GaN (space group P63mc) with 1.39% Bi occupancy of the N sites (6.1×10²⁰ Bi atoms per cm³), periodic neutral impurities, r2SCAN lattice of the undoped host, spin-orbit coupling neglected by LAK on r²SCAN geometries (remark: not checked against measurements) -> calculated mean energy of the Bi p level in the gap above the valence band edge 1.02 eV, calculated bottom of the Bi p level in the gap, above the valence band edge 0.92 eV, calculated upper bound of the Bi p-derived gap state, referenced to the valence band edge 1.12 eV, in-gap Bi p-level filling 100 %, Bi character of the Bi p-like in-gap state 34 %